Computed values

Crystal, Symmetry, System, Theory, Remark, Result
F in-diffusion at the Mo/Si-terminated tetragonal MoSi2(110) surface, -, "1.9 F atoms/nm², from its most stable site on the surface to that 2.15 to 4.3 Å deep", BEEF-vdW + harmonic transition-state theory on rescaled rev-vdW-DF2 geometries and vibrations, "not checked against measurements; rough, as the saddle is mainly a motion of other atoms; the saddle leads to a state with a displaced host atom", log₁₀(k/s⁻¹) at 200 °C -49.8; log₁₀(k/s⁻¹) at 300 °C -39.0; log₁₀(k/s⁻¹) at 400 °C -31.5
MgAl2O4 spinel, Fd-3m, interstitial Ta, G₀W₀@r2SCAN + r2SCAN relaxation energies, "a lower state may be missing; spin-orbit coupling matters here, and is left out; less sure for a partly filled d or f shell; an unsure finite-size correction; the host's gap may be too narrow; not converged with the cell's size; not checked against measurements", trap level E_t − E_v (+4/+5) 3.30 eV